Q: What does HSE give for CaBiTaO$_5$ [Pbca, No. 61]?
A: The formation energy is -2.5 eV atom⁻¹.

Q: What does r²SCAN give for FeCu$_3$Al$_6$ [P3m1, No. 156]?
A: The maximum on-site magnetic moment is 1.16 μ_B, the saturation magnetization is 0.00 T, the absolute value of the spin polarization at E$_F$ is 0.00 % and the E(lowest non-FM order) − E(FM) is -23 meV per magnetic atom.

Task: estimate the an optimally tuned hybrid (PBE-based, with a spin-orbit correction) result for LiAgF2 [R-3m].
Answer: calculated band gap indirectness (E$_{dir}$ − E$_g$) from the optimally tuned hybrid 1.70 eV

Q: What does r²SCAN give for Fe$_3$Ga$_2$ [R-3m, No. 166]?
A: The maximum on-site magnetic moment is 2.42 μ_B, the saturation magnetization is 1.11 T, the absolute value of the spin polarization at E$_F$ is 35 % and the E(lowest non-FM order) − E(FM) is 13 meV per magnetic atom.

Task: estimate the r²SCAN+rVV10 result for Ni$_4$Au$_2$Si$_7$ [C2/m, No. 12].
Answer: compression modulus 172 GPa

Task: estimate the r²SCAN+rVV10 result for AgIn$_3$P$_2$Te$_2$(114) surface [P-4m2, No. 115].
Answer: semilocal ionisation potential IP = E$_{vac}$ − E$_V$ 4.98 eV and electron affinity (semilocal DFT) 4.65 eV

Q: What does r²SCAN+rVV10 give for Li$_2$BaMg$_3$ [P6/mmm, No. 191]?
A: The maximum on-site magnetic moment is 0.14 μ_B, the saturation magnetization is 0.05 T and the absolute value of the spin polarization at E$_F$ is 23 %.

Task: estimate the r²SCAN+rVV10 result for the (01-18) surface of BaHf(BO3)2 [R-3c].
Answer: surface formation energy 1.0 J m-2

Q: What does r²SCAN give for TiNiZn2 [F-43m]?
A: The calculated E$_{gap}$ is 0.0 eV.

Q: What does r²SCAN give for YW$_{15}$Ru$_{48}$ [Fmm2, No. 42]?
A: The formation energy is 0.0 eV atom⁻¹.

Q: What does r²SCAN give for AcMg9Ag2 [I41/amd]?
A: The shear modulus is 31 GPa and the Young's modulus E is 76 GPa.

Q: What does r²SCAN give for GdTaRu$_2$ [P4/mmm, No. 123]?
A: The maximum on-site magnetic moment is 7.11 μ_B, the saturation magnetization is 1.14 T, the absolute value of the spin polarization at E$_F$ is 26 % and the E(lowest non-FM order) − E(FM) is 12 meV per magnetic atom.

Task: estimate the r²SCAN result for LuNi$_2$Ge$_2$ [I4/mmm, No. 139].
Answer: formation energy -0.7 eV atom⁻¹

Q: What does r²SCANh give for La32PN31 [P4mm]?
A: The calculated E$_{gap}$ is 0.8 eV.

Task: estimate the r²SCAN result for Pd$_4$S(210) surface [P-42$_1$c, No. 114].
Answer: surface formation energy 1.2 J m-2

Q: What does r²SCAN give for Sr2Bi2S5 [Pnma]?
A: The magnetic moment per atom is 0.0 Bohr magnetons per atom.

Task: estimate the HSE result for SbAs3Te6 [P21/m].
Answer: calculated smallest direct gap 0.43 eV and calculated band gap with SOC 0.25 eV

Task: estimate the r²SCAN+rVV10 result for Sc$_3$C(0001) surface [R-3m, No. 166].
Answer: surface formation energy 1.1 J m-2

Task: estimate the r²SCAN result for V$_2$ReOs [Fm-3m, No. 225].
Answer: ρ 14.52 g/cm3, ΔE vs. competing phases 2 meV per atom, cohesive energy per atom 6.65 eV atom⁻¹ and D(E$_F$) 0.72 per eV per atom

Q: What does r²SCAN give for AlB2-type ScB$_2$ [P6/mmm, No. 191] (spin-unpolarized)?
A: The ρ is 3.67 g/cm3, the cohesive energy per atom is 6.36 eV atom⁻¹ and the D(E$_F$) is 0.283 per eV per atom.
In the lab, ScB2 (P6/mmm) shows a density of 3.667 g/cm³ (X-ray density).

Task: estimate the r²SCAN result for Pb$_{15}$Tm$_8$GeSb$_8$O$_{48}$(011) surface [P1, No. 1].
Answer: surface formation energy 0.8 J m-2

Q: What does HSE give for tetragonal ZrO$_2$?
A: The calculated smallest direct gap is 5.80 eV.
Measurements on ZrO2 (tetragonal, P42/nmc) find a smallest direct gap of 5.87 eV (film, nanostructure, 5 nm layers in Al2O3 nanolaminate, Al2O3 absorption subtracted, optical transmission and reflection).

Q: What does r²SCAN give for TiCu$_3$ [P4/nmm, No. 129]?
A: The V/N is 13 Å3/atom.

Task: estimate the GGA-PBEsol result for BaAg$_2$Ge$_2$ [I4/mmm, No. 139].
Answer: compression modulus 69 GPa